[transition-state theory on HSE06-D3(BJ)//r²SCAN+rVV10] non-crystalline SiO2 with 4.1 surface OH groups per square nanometer, hydridodimethylaluminium adsorbed, A = 1.45 nm² per cell (remark: not checked against measurements; one patch of a glass that a learned potential made; the slab has a lower form): Arrhenius activation energy of molecular desorption (250 °C) = 1.27 eV, log10 of the rate constant of molecular desorption in s⁻¹ (150 °C) = 3.0, log10 of the rate constant of molecular desorption in s⁻¹ (250 °C) = 5.9, log10 of the rate constant of molecular desorption in s⁻¹ (350 °C) = 7.9, log10 of the rate constant of molecular desorption in s⁻¹ (450 °C) = 9.3
[r²SCAN+rVV10] non-crystalline Al2O3 with 7.2 surface OH groups per square nanometer, reaction O-H* + AlMe2(OiPr) → O-AlMe2* + iPrOH (AlMe2(OiPr) = isopropoxodimethylaluminium) at a full inhibitor layer of aniline (bound by aniline + OH* → C6H6N* + H2O; 4.5 per nm²), less one molecule per cell,, A = 1.11 nm² per cell (remark: not checked against measurements; one patch of a glass that a learned potential made; the slab has a lower form; the top may be a constrained point on the way into the layer): transition-state energy (relative to the separated reactants) = 0.10 eV, shift of the transition-state energy by the inhibitor (inhibited less uninhibited surface, each at its best site) = 2.52 eV
[transition-state theory on optB88-vdW//r²SCAN+rVV10] clean TiN(100), reaction C4H9S* → C4H9* + S* at a full inhibitor layer of butanethiol (bound by BuSH → C4H9S* + ½ H2; 5.6 per nm²), A = 1.78 nm² per cell (remark: r2SCAN+rVV10 missed its lab check on layers' densities and losses; the loss may only thin the layer; the product can fall back, so it assumes a further step that takes 1 s; the products may lie far above their lowest places; with estimated vibrations): log10 of the net rate per site in s⁻¹, ignoring competing reactions (150 °C) = -25.1
[transition-state theory on rev-vdW-DF2//r²SCAN+rVV10] non-crystalline HfO2 with 6.7 surface OH groups per square nanometer, (cyclopentadienyl)tris(dimethylamido)hafnium adsorbed on a full inhibitor layer of trimethoxy(phenyl)silane (bound by SiPh(OMe)3 + H* → SiC8H11O2* + CH4O; 2.5 per nm²), less one molecule per cell,, A = 1.19 nm² per cell (remark: not checked against measurements; one patch of a glass that a learned potential made; the reference layer relaxed to a lower form; with estimated vibrations): Arrhenius activation energy of molecular desorption (250 °C) = 0.84 eV, log10 of the rate constant of molecular desorption in s⁻¹ (150 °C) = 9.1, log10 of the rate constant of molecular desorption in s⁻¹ (250 °C) = 11.0, log10 of the rate constant of molecular desorption in s⁻¹ (350 °C) = 12.3
[optB88-vdW//r²SCAN+rVV10] pristine W(110), tetrakis(dimethylamido)hafnium adsorbed on a full inhibitor layer of octylphosphonic acid (bound by OctPO3H2 → PC8H18O3* + ½ H2; 5.4 per nm²), A = 1.48 nm² per cell (remark: not checked against measurements): molecular adsorption energy (negative if bound) = -0.83 eV
[transition-state theory on rev-vdW-DF2//r²SCAN+rVV10] amorphous MoO3 surface bearing 4.1 OH groups per square nanometer, a model of the native oxide on Mo metal, bis(ethylcyclopentadienyl)ruthenium adsorbed on a full inhibitor layer of butylphosphonic acid (bound by BuPO3H2 + OH* → PC4H10O3* + H2O; 3.4 per nm²), 1.46 nm² supercell, gas pressure 10 Pa (remark: not checked against measurements; one patch of a glass that a learned potential made; with estimated vibrations): log10 of the equilibrium fractional coverage by the intact molecule, ignoring reactions (250 °C) = -9.4
[optB88-vdW//r²SCAN+rVV10] bare Cu(111), trihydrido(trimethylamine)aluminium adsorbed on a full inhibitor layer of butanethiol (bound by BuSH → C4H9S* + ½ H2; 6.1 per nm²), 1.48 nm² cell (remark: not checked against measurements): molecular adsorption energy (negative if bound) = -0.40 eV
[transition-state theory on optB88-vdW//r²SCAN+rVV10] pristine Ru(0001), reaction Ru(tmm)(CO)3 → Ru(tmm)(CO)2* + CO* (Ru(tmm)(CO)3 = tricarbonyl(trimethylenemethane)ruthenium) at a full inhibitor layer of 1,2-ethanedithiol (bound by ethanedithiol → C2H5S2* + ½ H2; 3.2 per nm²), 1.57 nm² supercell, gas pressure 10 Pa (remark: not checked against measurements; from a constrained structure, not a true saddle; the inhibitors move aside, over an unknown barrier; the product can fall back, so it assumes a further step that takes 1 s; the top may be a constrained point on the way into the layer; with estimated vibrations): log10 of the net rate per site in s⁻¹, ignoring competing reactions (150 °C) = 1.6, log10 of the net rate per site in s⁻¹, ignoring competing reactions (250 °C) = -0.8, log10 of the net rate per site in s⁻¹, ignoring competing reactions (350 °C) = -2.9
[optB88-vdW//r²SCAN+rVV10] (2×1) oxygen-covered Mo(110) surface (½ ML in threefold sites), tricarbonyl(trimethylenemethane)ruthenium adsorbed on a full inhibitor layer of (dimethylamino)trimethylsilane (bound by SiMe3(NMe2) → SiC3H9* + C2H6N*; 1.1 per nm²), A = 1.82 nm² per cell (remark: not checked against measurements): molecular adsorption energy (negative if bound) = -0.80 eV
[rev-vdW-DF2//r²SCAN+rVV10] β-Si3N4(0001) with 6.0 OH and 6.0 NH per nm², carrying the product of O-H* + Mo(C6H6)2 → O-Mo(C6H6)(C6H6·H)*, reaction Mo(C6H6)(C6H6·H)* + H2 → MoH(C6H6)(C6H6·H)* + H* (with that H on an atom that held the fragment), A = 1.50 nm² per cell (remark: not checked against measurements; a product has no bond to the surface, and might desorb; other bonds change too; the slab has a lower form): reaction energy (from the separated reactants to the adsorbed products) = -0.44 eV
[transition-state theory on optB88-vdW//r²SCAN+rVV10 (no better than guessing on published processes)] Cu(100), with half a layer of Cl in fourfold hollows (c(2×2)) versus amorphous SiO2 with 4.1 OH per nm², initial uptake of tricarbonyl(trimethylenemethane)ruthenium with no inhibitor, gas-phase precursor at a pressure of 10 Pa (remark: r2SCAN+rVV10 missed its lab check on sticking probabilities; first steps on ideal surfaces, not a film's selectivity; one patch of a glass that a learned potential made; the reference surface relaxed to a lower form; the slab has a lower form; this approach missed its lab check on selectivity; uptake on Cl-covered Cu may be too high): log10 of the uptake rate on Cl-covered Cu over that on SiO2 (150 °C) = -14.9
[r²SCAN+rVV10] amorphous WO3 with 4.1 OH per nm² (a model of tungsten's native oxide), carrying the product of O-H* + RuCp2 → O-Ru(C5H5)* + CpH, reaction Ru(C5H5)* + H2 → RuH* + CpH, A = 1.46 nm² per cell (remark: not checked against measurements; one patch of a glass that a learned potential made; the precursor's own reaction is doubtful): activation barrier (from the adsorbed state) = 1.09 eV, transition-state energy (relative to the separated reactants) = 1.01 eV, reaction energy (from the separated reactants to the adsorbed products) = 0.07 eV, reaction energy (from the separated reactants to the separated products) = 3.52 eV, desorption energy of the gaseous product = 3.45 eV
[optB88-vdW//r²SCAN+rVV10] pristine Rh(111), tetrakis(dimethylamido)hafnium adsorbed on a full inhibitor layer of aniline (bound by aniline → C6H6N* + ½ H2; 3.0 per nm²), A = 0.99 nm² per cell (remark: not checked against measurements; its electronic state is in doubt; r2SCAN+rVV10's magnetism here may be an artefact): molecular adsorption energy (negative if bound) = -1.33 eV
[r²SCAN+rVV10] bare W-terminated (0001) WC, HfCl4 adsorbed on a full inhibitor layer of (dimethylamino)trimethylsilane (bound by SiMe3(NMe2) → SiC4H12N* + CH3*; 1.1 per nm²), A = 0.88 nm² per cell (remark: not checked against measurements): molecular adsorption energy (negative if bound) = -1.86 eV
[transition-state theory on optB88-vdW//r²SCAN+rVV10] H-passivated Si(100)-2×1 with each dimer atom bonded to one H, bis(tert-butylimido)bis(dimethylamido)molybdenum adsorbed, A = 2.36 nm² per cell (remark: not checked against measurements): log10 of the rate constant of molecular desorption in s⁻¹ (150 °C) = 10.2, log10 of the rate constant of molecular desorption in s⁻¹ (250 °C) = 12.0
[transition-state theory on r²SCAN+rVV10] amorphous TiO2 with 4.1 OH per nm², reaction O-H* + TiCl4 → O-TiCl3* + HCl at a full inhibitor layer of (dimethylamino)trimethylsilane (bound by SiMe3(NMe2) + H* → SiC3H9* + C2H7N; 3.4 per nm²), less one molecule per cell,, 1.46 nm² cell, gas at 10 Pa (remark: not checked against measurements; one patch of a glass that a learned potential made; with estimated vibrations): log10 of the net rate per site in s⁻¹, ignoring competing reactions (150 °C) = 3.1, log10 of the net rate per site in s⁻¹, ignoring competing reactions (250 °C) = 2.4, log10 of the net rate per site in s⁻¹, ignoring competing reactions (350 °C) = 1.8